We ran DFT-PBEsol on AuRhMg2 (space group P4/mmm, no. 123) (remark: without LO-TO splitting) and found that its highest optical phonon frequency at Γ is 354 cm⁻¹.
We ran PET-OMat-S (machine-learned potential) on ScFe6Ge4 (space group R-3m) (remark: not the ground state; without LO-TO splitting) and found that its highest optical phonon frequency at Γ is 314 cm⁻¹.
We ran PET-MAD-S 1.6 (machine-learned potential) on PbSr4S5 (space group I4/mmm, no. 139) (remark: without LO-TO splitting) and found that its highest optical phonon frequency at Γ is 264 cm⁻¹.
When FeV3Nb2 (space group P6_3/mmc, no. 194) is calculated with DFT-PBEsol (remark: without LO-TO splitting), the highest optical phonon frequency at Γ is 406 cm⁻¹.
When ZnV4C2S (space group P-6m2, no. 187) is calculated with DFT-PBEsol (remark: without LO-TO splitting), the highest optical phonon frequency at Γ is 708 cm⁻¹.
When ordered Sn0.2Ge0.8S0.6Te0.4 (space group R3m, no. 160) is calculated with PET-OMAD-S (machine-learned potential) (remark: without LO-TO splitting), the highest optical phonon frequency at Γ is 244 cm⁻¹.
When Rh2CoAl (space group Fm-3m) is calculated with SevenNet-l3i5 (machine-learned potential) (remark: without LO-TO splitting), the highest optical phonon frequency at Γ is 280 cm⁻¹.
We ran DFT-PBEsol on ScCsS2 (space group R3m, no. 160) (remark: without LO-TO splitting) and found that its highest optical phonon frequency at Γ is 319 cm⁻¹.
When Y3PdAl5 (space group P-62m) is calculated with DFT-PBEsol (remark: without LO-TO splitting), the highest optical phonon frequency at Γ is 316 cm⁻¹.
We ran DFT (LDA) on CsHSe (space group R3m) (remark: doubtful: it relaxed to a cell whose proportions differ from the given one's by over 8%; without LO-TO splitting) and found that its highest optical phonon frequency at Γ is 2246 cm⁻¹.
When Tl2SeBr6 (space group I4/m) is calculated with DFT-PBEsol (remark: without LO-TO splitting), the highest optical phonon frequency at Γ is 215 cm⁻¹.
We ran DFT-PBEsol on ordered Hf0.5Ti0.5Si2 (space group F222, no. 22) (remark: without LO-TO splitting) and found that its highest optical phonon frequency at Γ is 405 cm⁻¹.
When Pd8Ti (space group I4/mmm, no. 139) is calculated with MACE-MPA-0 (machine-learned potential) (remark: without LO-TO splitting), the highest optical phonon frequency at Γ is 191 cm⁻¹.
When LaAu2GaSn (space group P4/nmm) is calculated with DFT-PBEsol (remark: without LO-TO splitting), the highest optical phonon frequency at Γ is 204 cm⁻¹.
We ran DFT-PBEsol on Ni2PtFe2Mn (space group P4mm, no. 99) (remark: not the ground state; without LO-TO splitting) and found that its highest optical phonon frequency at Γ is 283 cm⁻¹.
We ran MACE-MPA-0 (machine-learned potential) on Co2Pd2Ni3 (space group R3m) (remark: without LO-TO splitting) and found that its highest optical phonon frequency at Γ is 254 cm⁻¹.
We ran DFT-PBEsol on Au2YMg2 (space group I4/mmm, no. 139) (remark: without LO-TO splitting) and found that its highest optical phonon frequency at Γ is 334 cm⁻¹.
We ran PET-OMat-S (machine-learned potential) on HgCu2SiSe2Te2 (space group Fmm2, no. 42) (remark: without LO-TO splitting) and found that its highest optical phonon frequency at Γ is 360 cm⁻¹.
When ZnLaGe2 (space group Cmcm, no. 63) is calculated with SevenNet-l3i5 (machine-learned potential) (remark: without LO-TO splitting), the highest optical phonon frequency at Γ is 207 cm⁻¹.
When Ga3Zn6Sr2 (space group P-62m, no. 189) is calculated with DFT-PBEsol (remark: without LO-TO splitting), the highest optical phonon frequency at Γ is 212 cm⁻¹.
We ran rVV10 on ZrPtSSe3 (space group Pm) (remark: without LO-TO splitting) and found that its highest optical phonon frequency at Γ is 365 cm⁻¹.
We ran MACE-MPA-0 (machine-learned potential) on Ca2GeS4 (space group Fddd, no. 70) (remark: without LO-TO splitting) and found that its highest optical phonon frequency at Γ is 375 cm⁻¹.
When VMoTaO6 (space group P-421m) is calculated with DFT-PBEsol (remark: without LO-TO splitting), the highest optical phonon frequency at Γ is 797 cm⁻¹.
When Al5P2Sb3 (space group I-4m2) is calculated with SevenNet-l3i5 (machine-learned potential) (remark: without LO-TO splitting), the highest optical phonon frequency at Γ is 367 cm⁻¹.
We ran vdW-DF3-opt2 on Ca2SrTe3 (space group Immm, no. 71) (remark: without LO-TO splitting) and found that its highest optical phonon frequency at Γ is 182 cm⁻¹.
When MoGaO4 (space group I41md) is calculated with PET-OMat-S (machine-learned potential) (remark: without LO-TO splitting), the highest optical phonon frequency at Γ is 771 cm⁻¹.
When Sr2BeP2 (space group Cmc21) is calculated with PET-OMAD-S (machine-learned potential) (remark: without LO-TO splitting), the highest optical phonon frequency at Γ is 565 cm⁻¹.
We ran rVV10 on ordered TiS0.5Te1.5 (space group Pm, no. 6) (remark: without LO-TO splitting) and found that its highest optical phonon frequency at Γ is 310 cm⁻¹.
We ran SevenNet-0 (machine-learned potential) on Y3RhAl3Sn2 (space group P-62m) (remark: without LO-TO splitting) and found that its highest optical phonon frequency at Γ is 306 cm⁻¹.
When Ga4CoRh2La (space group R-3m, no. 166) is calculated with SevenNet-0 (machine-learned potential) (remark: without LO-TO splitting), the highest optical phonon frequency at Γ is 209 cm⁻¹.
When Co4ScSb2 (space group P4_2/mnm, no. 136) is calculated with MACE-MPA-0 (machine-learned potential) (remark: without LO-TO splitting), the highest optical phonon frequency at Γ is 253 cm⁻¹.
We ran DFT-PBEsol on Zn2Ir3Fe (space group Cmmm, no. 65) (remark: without LO-TO splitting) and found that its highest optical phonon frequency at Γ is 265 cm⁻¹.